Computed values

Formula; Space group; System; Theory; Remark; Result
tetragonal LuNi₂B₂C; I4/mmm, no. 139; (100) surface plane, 5.1 Å film; PW91; -; vacuum work function 4.27 eV
orthorhombic NbRu₃O₈; Cmmm, no. 65; neutral vacant Ru site (VRu) (site 2 of 2), 24-atom cell; DFT (PBE); -; "average outward displacement of the defect's nearest neighbors 0.067 Å; greatest distance moved by any host atom 0.218 Å"
hexagonal RhCo; P6̄m2, no. 187; -; PET-OMat-S (machine-learned potential); without LO-TO splitting; highest phonon wavenumber at q = 0 (without LO–TO splitting) 256 cm-1
LuLaTe6; -; sheet; DFT (PBE); -; density of states within about 0.4 eV of the Fermi energy 0.275 states/eV per atom